With DFT (r2SCAN), we obtain for a neutral Co-site vacancy in Co3Cr (space group P63/mmc) (supercell of 24 atoms) (remark: doubtful) a near-Fermi-level density of states (DOS, window half-width ≈ 0.4 eV) of 1.130 states/eV per atom, a spin polarization around the Fermi energy of -18.14 %, a net spin magnetization integrated over the cell of 29.59 Bohr magnetons and a highest spin moment of any atom of 2.961 Bohr magnetons.
With SCAN+rVV10, we obtain for a (001)-oriented IrAsTe surface (space group P21/c) (t_film = 12.4 Å) an E_vac − E_CBM of 4.66 eV.
With vdW-DF-cx, we obtain for a (100)-oriented WHfO4 surface (space group P4/nmm) (t_film = 7.1 Å) (remark: doubtful: the cells may differ in a second way, such as a distortion that only some of them made, so their differences needn't come from the stated change) an E_vac − EF of 3.51 eV.
With DFT (r2SCAN), we obtain for In2SrGe2O8 (space group P-3) a C44 of 17.56 GPa, a Poisson's ratio (Voigt–Reuss–Hill average) of 0.380, an isotropic aggregate VP of 4.925 km s⁻¹, an aggregate shear-wave velocity VS of 2.164 km s⁻¹ and a Debye temperature ΘD from the average sound velocity of 283.2 K.
Calculations on a (10-11)-oriented Ta10Ge7 surface (space group P-31m) (t_film = 8.4 Å) with DFT-PBEsol yield an E_vac − EF of 4.05 eV.
Calculations on a Sn-for-Ir substitution in IrPbKH6 (space group P3m1) (12.5% Sn doping) with DFT-PBEsol (remark: doubtful) yield a net spin magnetization integrated over the cell of 0.500 Bohr magnetons and a highest spin moment of any atom of 0.019 Bohr magnetons.
Calculations on the (100) surface of paramontroseite VO2 (space group Pnma) (18.5 Å film) with r²SCAN+rVV10 yield a magnetic moment per atom of 0.33 μB/atom.
With DFT-PBEsol, we obtain for Ga2CuBa (space group Cmcm) a V/N of 22.0 Å³ per atom.